Calculated properties

When FePt (001) on top of MgAl₂O₄ (110) is calculated with r2SCAN+rVV10 (remark: this method failed a lab check: work of separation), the work of separation (WoS) is 1.61 J m-2.